crystal & space group & case & method & average DOS within approximately ±0.4 eV of the Fermi level [states/eV per atom] \\
\hline
NbZrHf$_{2}$N$_{4}$ & Pmm2 & Ta$_{Nb}$ defect, 1 of 4 replaced & GGA-PBEsol & 0.329 \\